Simulation summary

Compound, System, Method, Remark, "Log10 of the defect's diffusivity in cm²/s (at 100 °C, Fermi level at the conduction band minimum, with trapping at charge -1)", "Log10 of the defect's diffusivity in cm²/s (at 200 °C, Fermi level at the conduction band minimum, with trapping at charge -1)", "Log10 of the defect's diffusivity in cm²/s (at 300 °C, Fermi level at the conduction band minimum, with trapping at charge -1)", "Log10 of the defect's diffusivity in cm²/s (at 400 °C, Fermi level at the conduction band minimum, with trapping at charge -1)"
"hydrogen interstitial (H_i) in low-density amorphous InGaZnO4, density 4.75 g/cc", "structure 7, 168 atoms per cell", r²SCAN + transition-state theory, "a learned potential made the glass; the activation energy is too high, to judge by measurements", -21.6, -17.2, -14.4, -12.4